DFT results

Calculations on a short-circuited capacitor of tetragonal P4mm PbZr0.5Ti0.5O3(001) with Co-terminated CoAl(001) electrodes (17 cation planes thick, ending in (Zr,Ti)O2, ordered alloy, CsCl-type CoAl strained to fit the film, abrupt single-domain model) with r²SCAN+rVV10 (remark: not checked against measurements) yield an out-of-plane strain at the film center relative to bulk with the same in-plane lattice parameters of -0.7 % and a mean bulk cation–anion polar displacement along the out-of-plane direction of 0.42 Å. Calculations on the Au(001)/P4mm-KNbO3(001)/Au(001) junction in short circuit (film: 16 cation layers, terminations: NbO2 (bottom) and KO (top), electrodes: fcc Au strained to the film, model: abrupt single-domain, polarization: up, spontaneously reversed from down) with r²SCAN+rVV10 (remark: not checked against measurements) yield an out-of-plane strain at the film center relative to bulk with the same in-plane lattice parameters of 0.9 % and a mean bulk cation–anion polar displacement along the out-of-plane direction of 0.14 Å. Calculations on a short-circuited capacitor of tetragonal P4mm PbZr0.5Ti0.5O3(001) with Ir-terminated IrAl(001) electrodes (16 cation planes thick, ending in (Zr,Ti)O2 below and PbO above, ordered alloy, CsCl-type IrAl strained to fit the film, abrupt single-domain model, polarized away from the top interface) with r²SCAN+rVV10 (remark: not checked against measurements; the electrode is strained by up to 5.7%) yield an out-of-plane strain at the film center relative to bulk with the same in-plane lattice parameters of -1.1 %. Calculations on a P4mm KNbO3(001) slab between two SrO-terminated SrMoO3(001) electrodes held at the same potential (17 cation planes thick, ending in NbO2, cubic perovskite SrMoO3 strained to fit the film, started as one domain, polarity named as it started) with r²SCAN+rVV10 (remark: not checked against measurements; the film split into two opposed domains, so its polarization and field are only means) yield an out-of-plane strain at the film center relative to bulk with the same in-plane lattice parameters of -1.0 %. With r²SCAN+rVV10, we obtain for a shorted capacitor of polar (Pca21) Hf0.5Zr0.5O2 (001) between Mo(110) electrodes (8 cation planes thick, ordered alloy, bcc Mo strained to fit the film, abrupt single-domain model, polarization counted from cubic fluorite, with Ti in place of the metal of the electrode's first plane at its top interface, polarized toward the top interface) (remark: not checked against measurements) an out-of-plane strain at the film center relative to bulk with the same in-plane lattice parameters of 0.3 % and a mean bulk cation–anion polar displacement along the out-of-plane direction of 0.29 Å.